alpha-quartz silica, defect pair of a Si monovacancy and P substituting for Si (V_Si–P_Si), net spin 1 μB at charge -2 and 0 μB at charge -3, in a metastable form at charge -2 | r²SCAN (remark: one charge is never the lowest (negative U); an unsure charge correction; less sure for a partly filled level; such values missed their lab check) | emission FWHM at 0 K for electron capture in charge state -2: 0.57 eV | PL band width W(0 K) for hole capture by the -3 state: 0.53 eV
ordered Ga0.125Al0.875N (No. 8), Pd substituting for Al (Pd_Al), an ordered alloy, on the 2a site with 4 N neighbours at a mean 1.90 Å, with the pure elements as reservoirs | HSE06 (remark: a hybrid suits this metal reservoir poorly; not checked against measurements) | midgap formation energy: 7.04 eV | equilibrium charge state for a mid-gap Fermi level: -1 e | defect formation energy of the +2 charge state for E_F at the valence band edge: 6.14 eV | defect formation energy of the +1 charge state for E_F at the valence band edge: 6.25 eV | defect formation energy of the 0 charge state for E_F at the valence band edge: 7.25 eV | defect formation energy of the -1 charge state for E_F at the valence band edge: 9.65 eV
ordered Ga0.25Al0.75P (No. 215), Mn substituting for Al (Mn_Al), an ordered alloy | r²SCAN | unpaired electron number in the q = +1 state: 3 | unpaired electron number in the q = 0 state: 4 | unpaired electron number in the q = -1 state: 5 | Mn local moment for q = +1 (PAW sphere): 3.42 μB | Mn local moment for q = 0 (PAW sphere): 3.80 μB | Mn local moment for q = -1 (PAW sphere): 4.18 μB
clean Nb(110), ordered monolayer of the phosphonic acid C4H11O3P (R-PO(OH)2 → RPO3H* + ½ H2, R = butyl), 5.21 molecules per nm², 2 per cell | r2SCAN+rVV10 on rev-vdW-DF2 geometries (remark: this kind of calculation missed its lab check; such changes were mostly too negative) | WF shift vs. uncoated substrate: -2.73 eV